Simulation summary

formula & symmetry & system & method & remark & result \\
\hline
a-InGaZnO4 model prepared by cooling at 270 K/ps & - & In atom (neighbours O at 2.17, 2.17, 2.17, 2.26, 2.28 and 2.32 Å; nearest metal Zn at 3.19 Å), defect-free, quenched sample 8 & r²SCAN & not checked against measurements; a learned potential made the glass & initial-state contribution to the In 1s binding energy shift from the average over In atoms in the defect-free film -0.01 eV \\
isolated Ni⁰–Hf⁰ atom pair & - & lowest electronic state found, relative to the separate atoms & scalar-relativistic PBE0 & not checked against measurements & interaction energy ΔE_int at 0.3 Å 10952.8 eV; interaction energy ΔE_int at 0.35 Å 7223.6 eV; interaction energy ΔE_int at 0.4 Å 4856.6 eV; interaction energy ΔE_int at 0.45 Å 3370.6 eV; interaction energy ΔE_int at 0.5 Å 2406.1 eV; interaction energy ΔE_int at 0.6 Å 1286.8 eV \\
tungstenite (tungsten disulfide) & P63/mmc & Ru_W center & HSE06 & - & 0–0 transition energy for electron capture starting from charge state +1 1.28 eV; lattice relaxation energy for electron capture by the +1 charge state 0.20 eV; mean energy of the phonons coupled to electron capture by a center of charge +1 21 meV; lower bound on the HR factor for electron capture at charge +1 9.7; classical barrier for nonradiative electron capture in the +1 charge state 1.47 eV; PL band maximum ħω_max for radiative capture of a CBM electron in charge state +1 1.08 eV \\
O⁺ fragment ion production via e⁻ + WOI → WI + O⁺ + 2e⁻ in the gas phase & - & - & PBE0-D3(BJ)//ωB97X-D3(BJ) & not checked against measurements & thermochemical threshold Eth(0 K) 21.09 eV \\
metal-insulator-metal stack (amorphous HfO2, TiN(001) electrodes) & - & O atom (bonded to 3 Hf at 2.12 to 2.42 Å and 1 Ti at 2.14 Å; 2.5 Å from the defect's centre; 2.2 Å into the amorphous HfO2 from the electrode's outer plane) at an O vacancy (4.3 Å into the amorphous HfO2 from the electrode's outer plane) in a stack & LAK ΔSCF on r2SCAN geometries & atoms' shifts narrowly missed their lab check; one small model of the interface; the stack has a lower, rebuilt form; the shift's zero is unsure by a few tenths of an eV & shift in the oxygen 1s core-electron binding energy from its mean between 3 and 5.5 Å from the metal in defect-free amorphous HfO2 -0.43 eV \\
isolated Mg⁰–Sr⁰ atom pair & - & lowest electronic state found, spin-unrestricted & scalar-relativistic r2SCAN & spin-contaminated, so the true ground state's may differ & twice the total spin projection (2S_z) at 0.7 Å 0.00; twice the total spin projection (2S_z) at 0.8 Å 0.00; twice the total spin projection (2S_z) at 0.9 Å 0.00; twice the total spin projection (2S_z) at 1 Å 0.00 \\
restructured amorphous Al2O3 bearing OH groups, of which 1.8 per nm² have been replaced with bromine & - & 1.11 nm² cell & RPBE//r2SCAN+rVV10 & a rebuilt layer, which a real surface needn't reach; one patch of a glass that a learned potential made & change in the vacuum level from the unmodified surface, with potentials aligned deep in the slab 1.41 eV \\
bare TiN(100) slab & - & reaction MoCl5 → MoCl4* + Cl* at a full inhibitor layer of ethanol (bound by EtOH → C2H5O* + ½ H2; 6.7 per nm²), 1.78 nm² cell & r2SCAN+rVV10 & not checked against measurements; an unconfirmed saddle; the adsorbed precursor is ionized, so this holds only at about one per cell & ΔE‡ (from the adsorbed state) 0.66 eV \\
ordered PbZr0.5Ti0.5O3 & R3m & W_i center, with the pure elements as reservoirs & r2SCAN with HSE06 band edges & a lower state may be missing; an unsure finite-size correction; not checked against measurements & formation energy (EF = Eg/2) 1.63 eV; favoured charge state with the Fermi energy at the middle of the band gap 6 e \\
amorphous In-Ga-Zn oxide (In:Ga:Zn = 1:1:2) & - & O atom (bonded to 1 In and 2 Zn; 3.55 Å from the defect) at interstitial H (charge -1; as a hydroxyl; nearest metals In at 2.5 Å, In at 2.6 Å, Zn at 2.6 Å, Zn at 2.8 Å and In at 2.9 Å) & r²SCAN & not checked against measurements; a learned potential made the glass; metals trap two of the electrons, and in HSE06 such forms are almost never as stable as charge +1; without the cell's charged background, about 0.2 eV higher per unit of positive charge; with the core hole its sign may differ & initial-state contribution to the O 1s binding energy shift from the average over O atoms in the defect-free film -0.12 eV; O 1s binding energy shift without final-state effects, relative to the same atom in the absence of the defect 0.05 eV \\
monoclinic HfO2 & P21/c & interstitial Au, in its lowest form at each charge & DD-r2SCAN & not checked against measurements & minimum principal component of the elastic dipole tensor, charge state +3, Fermi level at the valence band maximum (positive for expansion) 10.2 eV; median eigenvalue of Pij for q = +3 and EF = Ev (positive = lattice expansion) 19.7 eV; largest elastic dipole eigenvalue at charge +3, Fermi energy at the valence-band maximum (positive if the lattice expands) 24.8 eV \\
gaseous Mo(CO)4(PMe3)⁻ & - & doublet, anion of: tetracarbonyl(trimethylphosphine)molybdenum & ωB97X-D3(BJ) & - & q_Hirshfeld(Mo) 0.07 e; Hirshfeld q_min(CO ligand) -0.31 e; most positive Hirshfeld charge on a single CO ligand -0.24 e; Hirshfeld charge on the trimethylphosphine ligand 0.05 e; unpaired spin population on molybdenum from Hirshfeld analysis 0.36; minimum stockholder (Hirshfeld) spin population summed over C and O of one carbonyl ligand -0.05 \\